Ag2Ga3 [No. 164] by r2SCAN → hyperbolic bandwidth 0.00 eV, average interband contribution to Im(ε) in the 800–2500 nm range 44
La4InSb2 [No. 122] by r2SCAN+rVV10 → worst-axis ρ_0λ 47.7 ×10⁻¹⁶ Ω m², spin polarisation of the current 45 %